DFT results

| Formula | Space group | Case | Functional | Remark | Result | experimental value |
|---|---|---|---|---|---|---|
| monoclinic Ti2NbMoSe8 | Cm | +1.5% (100) biaxial strain | rVV10 | - | cell parameter a 26.14 Å; unit-cell parameter b 3.518 Å; lattice constant c 6.159 Å; density 5.529 g/cm^3; mean distance to the closest neighbouring atom 2.607 Å; shortest bond length from Ti to its first coordination sphere 2.597 Å | - |
| trigonal ordered Sn0.5Ge0.125Si0.375 | P3m1 | - | DFT (r2SCAN) | - | cell parameter a 4.212 Å; lattice constant c 14.27 Å; density 4.784 g/cm^3; mean distance to the closest neighbouring atom 2.568 Å; shortest bond length from Sn to its first coordination sphere 2.595 Å; maximum distance from Sn to its first-shell neighbors 2.729 Å | - |
| tetragonal Ir3Si | I4/mcm | +3% (001) biaxial strain | DFT (r2SCAN) | - | cell parameter a 5.412 Å; lattice constant c 7.779 Å; density 17.63 g/cm^3; mean distance to the closest neighbouring atom 2.473 Å; shortest bond length from Si to its first coordination sphere 2.395 Å; maximum distance from Si to its first-shell neighbors 2.706 Å | unstrained Ir3Si (I4/mcm): density = 18.511 g/cm³ (X-ray); unstrained Ir3Si (SeTl type, I4/mcm): a = 5.222, c = 7.934 Å |
| orthorhombic KBaI2Br | Pmmm | input symmetry: Pmmm, pressure: 1.5 GPa | DFT (r2SCAN) | - | cell parameter a 4.528 Å; unit-cell parameter b 5.953 Å; lattice constant c 8.717 Å; density 3.606 g/cm^3; mean distance to the closest neighbouring atom 3.379 Å; min. NN distance for Ba 2.976 Å | - |
| orthorhombic Ag2SnS2Te | Cmc2_1 | +1% [100] uniaxial strain | hybrid DFT (HSE06) | - | cell parameter a 12.63 Å; unit-cell parameter b 7.399 Å; lattice constant c 7.093 Å; density 5.271 g/cm^3; mean distance to the closest neighbouring atom 2.511 Å; shortest bond length from S to its first coordination sphere 2.380 Å | - |
| tetragonal FePd2Pt5 | I4/mmm | under 1.5 GPa | DFT (PBEsol) | - | cell parameter a 3.871 Å; lattice constant c 15.43 Å; density 17.88 g/cm^3; mean distance to the closest neighbouring atom 2.701 Å; ⟨d⟩ from the Pt site to its 12 NNs 2.728 Å | - |
| monoclinic Rb2LaYO4 | P2/m | - | DFT (r2SCAN) | - | cell parameter a 6.259 Å; unit-cell parameter b 3.606 Å; lattice constant c 6.852 Å; density 5.215 g/cm^3; mean distance to the closest neighbouring atom 2.497 Å; conventional-cell β 107.7 degrees | - |
| tetragonal Pb4MgSe2Te3 | I4mm | - | DFT (r2SCAN) | - | cell parameter a 4.467 Å; lattice constant c 31.41 Å; density 7.387 g/cm^3; mean distance to the closest neighbouring atom 3.004 Å | - |
| stannite CZGSe | I-42m | +3% [110] uniaxial strain | DFT (r2SCAN) | - | cell parameter a 5.664 Å; lattice constant c 10.99 Å; density 5.476 g/cm^3; mean distance to the closest neighbouring atom 2.411 Å; shortest bond length from Ge to its first coordination sphere 2.415 Å; maximum distance from Ge to its first-shell neighbors 2.428 Å | unstrained Cu2ZnGeSe4 (I-42m): a = 5.61 Å (reported as stannite, Cu/Zn disorder likely, X-ray diffraction); unstrained Cu2ZnGeSe4 (stannite, I-42m): density = 5.52 g/cm³ (X-ray) |
| orthorhombic V2FeIr3 | Cmmm | - | DFT (r2SCAN) | doubtful | cell parameter a 3.859 Å; unit-cell parameter b 11.62 Å; lattice constant c 3.614 Å; density 15.05 g/cm^3; mean distance to the closest neighbouring atom 2.632 Å | - |
| monoclinic MgGeO3 (magnesium metagermanate) | P2_1/m | under 1 GPa | HSE06+D3 | - | cell parameter a 5.517 Å; unit-cell parameter b 2.967 Å; lattice constant c 7.335 Å; density 4.053 g/cm^3; mean distance to the closest neighbouring atom 1.782 Å; shortest bond length from O to its first coordination sphere 1.714 Å | MgGeO3 (ilmenite, R-3) at ambient pressure: density = 4.97 g/cm³ |
| orthorhombic CuPtNi2Al2 | Amm2 | -0.8% [001] uniaxial strain | DFT (r2SCAN) | - | cell parameter a 3.620 Å; unit-cell parameter b 3.745 Å; lattice constant c 11.01 Å; density 9.565 g/cm^3; mean distance to the closest neighbouring atom 2.520 Å; shortest bond length from Cu to its first coordination sphere 2.534 Å | - |